First-principles data

We ran r2SCAN on CuZnSi₂O₆ (#15) and found that its m*h,a is 6.2 m0 and its mh* (∥ b) is 6.6 m0. When LaRhAsO (#129) is calculated with r2SCAN, the shear modulus of elasticity is 43.9 GPa, the tensile modulus is 114 GPa, the Poisson's coefficient ν is 0.30, the calculated density is 7.56 g cm⁻³, the hydrostatic bulk modulus is 95.3 GPa and the universal anisotropy is 0.33. When Ba₃TaAs₃O (#62) is calculated with r2SCAN+rVV10, the avg. Bader vol. (Ba) is 29.4 Å³, the avg. Bader vol. (Ta) is 17.6 Å³, the avg. Bader vol. (As) is 43.5 Å³ and the avg. Bader vol. (O) is 16.7 Å³. We ran r2SCAN on the La-Ni-Zn compound LaNi₆Zn₆ (#71) and found that its reflectivity (450 nm) is 53 %, its reflectivity (550 nm) is 60 %, its reflectivity (633 nm) is 67 % and its reflectivity (650 nm) is 68 %. We ran r2SCAN on dysprosium rhenium oxide (Dy₃ReO₇) (#20) (remark: 4f moments left out) and found that its normalized volume derivative of the magnetic moment, (V/M)(dM/dV) is 0.14 and its hydrostatic bulk modulus is 156 GPa. When strontium iridium indium germanide (Sr₂Ir₄InGe₃) (#115) is calculated with r2SCAN (remark: metallic, and in good metals electrons carry most of the heat), the B/G is 2.73, the longitudinal speed of sound is 4.25 km/s, the shear wave velocity is 2.11 km/s, the average elastic wave velocity vm is 2.37 km/s, the T_Debye is 262 K and the minimum lattice thermal conductivity is 0.65 W/(m·K). When the Sr-Y-Au-Ga compound Sr₂YAu₄Ga₃ (#115) is calculated with r2SCAN, the C_abs/V of a small sphere in water (400–700 nm) is 23 μm²/μm³ and the C_abs/V of a small sphere in water (700–1350 nm) is 5.7 μm²/μm³. When yttrium gold sulfide (Y₂AuS) (#63) is calculated with r2SCAN, the sulfur electric field gradient (Vzz) is -1.92 ×10²¹ V/m², the EFG asymmetry (S) is 0.58, the magnitude of e²qQ/h at the S site is 3.22 MHz and the highest ν_NQR(S) is 1.70 MHz. When CeUO5 (C2/c) is calculated with r2SCAN, the computed bandgap energy is 1.77 eV. When PbO (lead(II) oxide) (#186) is calculated with r2SCAN+rVV10, the C11 is 57.2 GPa, the C12 is 57.4 GPa, the C13 is 15.1 GPa, the C33 is 29.9 GPa and the C44 is 11.2 GPa. We ran r2SCAN shifted to the HSE06 gap on Li₂NbVOs₂Ge₂ (#115) and found that its refractive index perpendicular to the c axis at 589 nm is 4.70 and its refractive index for 589 nm light polarised parallel to the c-axis is 5.75. We ran r2SCAN on AgPd4O8 (R-3m) and found that its silver electric field gradient (Vzz) is -2.89 ×10²¹ V/m² and its EFG asymmetry (Ag) is 0.00. We ran r2SCAN on yttrium rhodium platinum boride (Y₂Rh₄Pt₂B) (#139) and found that its Y 4d orbital occupancy per atom is 2.1, its occupied Y 4d band center relative to the Fermi level is -2.81 eV, its Rh 4d orbital occupancy per atom is 8.3, its occupied Rh 4d band center relative to the Fermi level is -2.32 eV, its Pt 5d orbital occupancy per atom is 8.9 and its occupied Pt 5d band center relative to the Fermi level is -3.59 eV. We ran r2SCAN on sodium copper sulfide (Na₂Cu₂S₃) (#12) and found that its C_abs/V of a small sphere in water (400–700 nm) is 10 μm²/μm³ and its C_abs/V of a small sphere in water (700–1350 nm) is 16 μm²/μm³. When Rb2Cu3PuF12 (P-1) is calculated with r2SCAN+U, the saturation magnetization is 0.12 T. When VFe3Pt12 (P4/mmm) is calculated with r2SCAN, the saturation magnetization is 0.30 T and the spin polarization at the Fermi level is 3 %.